{"formula": "Ir14PtAl3", "sg": "Pm", "case": "far pair", "xc": "LDA", "density of states within about 0.4 eV of the Fermi level [states/eV per atom]": 0.880}
{"formula": "Ge₉Si₂C", "sg": "P3m1, trigonal", "case": "neutral Ge vacancy defect (VGe) (site 2 of 9), simulation box of 48 atoms", "xc": "HSE06", "density of states within about 0.4 eV of the Fermi level [states/eV per atom]": 0.122}
{"formula": "Hf₄Rh₃Zn", "sg": "I4/mmm, tetragonal", "case": "Ir substituting for Rh (IrRh) (14-fold site), 1/12 substitution", "xc": "r2SCAN+SOC", "density of states within about 0.4 eV of the Fermi level [states/eV per atom]": 0.606}
{"formula": "YIrGa", "sg": "Pnma, orthorhombic", "case": "Ti substituting for Y (TiY), 1/8 substitution", "xc": "HLE17", "density of states within about 0.4 eV of the Fermi level [states/eV per atom]": 0.597}
{"formula": "Sb₃Te₄", "sg": "Cmmm, orthorhombic", "xc": "r2SCAN", "density of states within about 0.4 eV of the Fermi level [states/eV per atom]": 0.362}
{"formula": "MgZr₆Sn", "sg": "P-6m2, hexagonal", "case": "Ga substituting for Sn (GaSn), 1/6 substitution", "xc": "r2SCAN", "density of states within about 0.4 eV of the Fermi level [states/eV per atom]": 0.874}
{"formula": "In5Bi2Te", "sg": "Fmm2", "case": "neutral Bi-on-Te antisite, 32-atom cell", "xc": "r2SCAN+D3(BJ)", "density of states within about 0.4 eV of the Fermi level [states/eV per atom]": 0.403}
{"formula": "HfTaNbC₃", "sg": "P4mm, tetragonal", "case": "neutral C vacancy defect (VC) (next to 1 Hf, 4 Nb and 1 Ta), simulation box of 48 atoms", "xc": "PBEsol", "density of states within about 0.4 eV of the Fermi level [states/eV per atom]": 0.296}
{"formula": "BaCu₂Sb₂", "sg": "P4/nmm, tetragonal", "case": "neutral Ba vacancy defect (VBa), simulation box of 30 atoms", "xc": "optB88-vdW", "density of states within about 0.4 eV of the Fermi level [states/eV per atom]": 0.381}
{"formula": "VTi₃C₃N", "sg": "R3m, rhombohedral", "xc": "HSE06", "density of states within about 0.4 eV of the Fermi level [states/eV per atom]": 0.237}
{"formula": "D03 Fe₃Ga", "case": "Hg substituting for Ga (HgGa), 1/8 substitution", "xc": "r2SCAN", "density of states within about 0.4 eV of the Fermi level [states/eV per atom]": 0.747, "spin polarisation near the Fermi level [%]": -55.96, "net spin moment of the cell [μB]": 62.3, "largest spin moment on one atom [μB]": 2.770}
{"formula": "Ti8CN3", "sg": "P-4m2", "case": "S substituting for N (site 1 of 2), 1 in 6", "xc": "LAK", "density of states within about 0.4 eV of the Fermi level [states/eV per atom]": 0.488}
{"formula": "ordered In₂.₅Ga₀.₅N₂As", "sg": "P1, triclinic", "case": "Ge substituting for As (GeAs) (next to 1 Ga and 3 In), 1/4 substitution", "xc": "HSE12", "density of states within about 0.4 eV of the Fermi level [states/eV per atom]": 0.038}
{"formula": "NbMoO₄", "sg": "I-4m2, tetragonal", "case": "neutral Mo vacancy defect (VMo), simulation box of 30 atoms", "xc": "WC", "density of states within about 0.4 eV of the Fermi level [states/eV per atom]": 0.438}
{"formula": "CoNi₄Si₁₀", "sg": "C2/m, monoclinic", "case": "Sb substituting for Si (SbSi) (site 1 of 5), 1/30 substitution", "xc": "r2SCAN+SOC", "density of states within about 0.4 eV of the Fermi level [states/eV per atom]": 0.227}
{"formula": "V4Se3S", "sg": "Pm", "xc": "vdW-DF-C09", "density of states within about 0.4 eV of the Fermi level [states/eV per atom]": 0.849}